Computed values

With PBEsol on HSE06 geometries, we obtain for a nearest-neighbor N_{As}–Ga_{As} pair in GaAs (charge -1, spin 1/2, about C1 symmetry, nucleus: As with 4 Ga at 2.46 to 2.51 Å, 3.88 Å from the atom with the most spin) a quadrupole coupling eQVzz/h of ⁷⁵As of 27.6 MHz and a net spin on the atom (in its Voronoi cell) of 0.055 electrons.

Calculations on the gas-phase dissociation La(SiMe3)Cl2⁻ (rearranged) → LaCl2⁻ + SiMe3 with ωB97M-V//ωB97X-D3(BJ) (remark: not checked against measurements) yield a dissociation energy at 0 K of 2.32 eV.

Calculations on Zr_i in amorphous Ti42Si8N50 (optimized from starting points in the largest free-volume pockets, avg. over sites) with RPBE on r2SCAN geometries (remark: the same calculation in r2SCAN missed its lab check; a learned potential made the glass; other atoms move most in some hops; single hops understate the barrier to diffusion) yield a barrier of the easiest single hop of 1.71 eV and a solution energy at the easiest hop's saddle (against bulk Zr) of 0.41 eV.

Calculations on the band of the symmetric Ge-H stretch of GeH3 bonded to Ge (one mode per cell) at the reacting site after the step Ge2H6(g) → Ge2H5* + H* (at the two atoms of one dimer (bare Ge and bare Ge)) on otherwise H-terminated Si(001)-2×1 (computational cell 2.4 nm² in area) with r2SCAN+rVV10 (remark: the product may have lower forms) yield a mean length of the stretching bonds of 1.528 Å and a Cartesian force constant between the bond's two atoms (along the bond) of 15.7 eV/Å².